compound & symmetry & system & experiment & functional & remark & result \\
\hline
Ta2CN2H2 & R-3m & - & - & r2SCAN+D4 & - & mean atomic volume 9 Å³ per atom \\
Sc5W2O12 & C2/m, no. 12 & - & - & PBE0 & - & calculated minimum direct band gap 2.35 eV; D_calc 5.99 g/cm3 \\
Ti2Be2C3 & R-3m & (01-15) surface & - & r2SCAN & - & surface energy γ 1.8 J m⁻² \\
CsAgHfTeSe2 & Cmcm, no. 63 & neutral Vac_Ag, Ag-rich limit & - & r2SCAN+rVV10 & - & formation energy E_f -0.3 eV \\
MgCuAs(111) surface & P4/nmm, no. 129 & - & - & r2SCAN & - & surface energy γ 0.6 J m⁻² \\
Ni8P & Cmmm & (151) surface & - & LDA & - & WF 5.5 eV \\
Fe2Cr4O15(201) surface & C2, no. 5 & - & - & r2SCAN+U+rVV10 & - & surface energy γ 0.4 J m⁻² \\
CuAlBr4 & Pna21 & Se on Br's site & - & the study of a defect (r2SCAN+rVV10, against HSE06's band edges) & - & peak position of the acceptor luminescence band 1.83 eV; mid-gap defect formation energy in the most favourable chemical-potential limit 0.94 eV \\
CsLaNb2O7 & Pmc21, no. 26 & - & - & HSE06 & - & calculated electronic band gap 3.7 eV \\
TiPd5Te & P4/mmm, no. 123 & - & - & r2SCAN & - & mean atomic volume 17 Å³ per atom \\
Mg4InSbTe4 & Cm & - & - & HSE06 & - & calculated minimum direct band gap 2.28 eV; D_calc 4.10 g/cm3; energy above the convex hull of competing phases 48 meV atom⁻¹ \\
Rb8Zn11GeS16 & C2 & - & - & r2SCAN & - & formation enthalpy -1.1 eV per atom \\
K2Sn2O3 & I213 & - & - & r2SCAN & - & hydrogenic acceptor ionization energy EA 51.5 meV; effective Bohr radius of a hydrogenic acceptor 15.8 Å; hydrogenic donor binding energy 240.1 meV; effective Bohr radius of a hydrogenic donor 3.4 Å; static relative permittivity εr screening a point charge 8.9 \\
alpha-Gd2S3 & - & - & density = 6.15 g/cm³ (orthorhombic) & HSE06 & - & D_calc 6.15 g/cm3 \\
CsReO4 & Pbcn & (111) surface & - & r2SCAN+rVV10 & perhaps lowered by a distortion & surface energy γ 0.2 J m⁻² \\
GdAg8Hg16Ga7S32 & P-42m, no. 111 & - & - & HSEsol & - & mean atomic volume 23 Å³ per atom \\
LaY3Se4 & P63/mmc & (10-12) surface & - & r2SCAN+rVV10 & - & WF 2.9 eV \\
Sc2O3 & R-3c & - & - & r2SCAN & - & net spin moment 0.0 Bohr magnetons per atom \\
ScPt5Te2 & I4/mmm & - & - & r2SCAN & - & net spin moment 0.0 Bohr magnetons per atom \\
MnRu2Te & Fm-3m, no. 225 & - & - & r2SCAN & - & net spin moment 1.2 Bohr magnetons per atom \\
Pd3Au3Zn2Al4(01-13) surface & P-3m1, no. 164 & - & - & r2SCAN & - & WF 4.7 eV \\
double perovskite Ba2MgMoO6(110) surface & - & - & - & r2SCAN & - & E_vac − E_VBM 5.6 eV \\
Y2O2(CN2) & P-3m1, no. 164 & - & - & r2SCAN & - & incompressibility 130 GPa \\
KCr3Ir2S8 & C2/m, no. 12 & - & - & r2SCAN & - & shear modulus 39 GPa; modulus of elasticity in tension 99 GPa \\
Hf2MoC3 & C2/m, no. 12 & - & - & r2SCAN & - & mean atomic volume 12 Å³ per atom \\
CsAc3Sb2S2 & R-3m, no. 166 & - & - & r2SCAN+rVV10 & - & mean atomic volume 37 Å³ per atom \\
TiMnSb & P4/nmm, no. 129 & - & - & r2SCAN & - & largest site-resolved magnetic moment 4.10 μ_B; magnetization 0.00 T; spin polarization ratio at the Fermi energy (absolute value) 0.00 %; energy by which FM order is favored over the best competing order -61 meV per magnetic atom \\
CaP2O6N2H6(101) surface & P21/c, no. 14 & - & - & r2SCAN+rVV10 & - & surface energy γ 0.8 J m⁻² \\
Ti2CuAu & P4/nmm & - & - & r2SCAN & - & shear modulus 62 GPa; modulus of elasticity in tension 163 GPa \\
Cd14SnSe16 & Pma2 & - & - & r2SCAN+rVV10 & - & formation enthalpy -0.7 eV per atom \\
Zn(NH2)F & P212121 & - & - & HSE06 & - & calculated electronic band gap 5.5 eV \\
Hg2Ti3Ta2O13 & C2/c & - & - & r2SCAN+U & - & weight fraction released as O2 in the first step 2.9 % \\